Calculated properties

crystal; space group; method; result
HfZr3Ge2C2; P3m1; DFT-r2SCAN; "interband ε2 (3 eV) 13; interband ε2 (5 eV) 9.0"
C14H6Cl2F4N6; P2_1/c; r2SCAN+rVV10; "electron mass (at 6° from the normal to the ab plane) 12 m_e; electron mass (along b) 14 m_e; electron mass (at 6° from a) 39 m_e"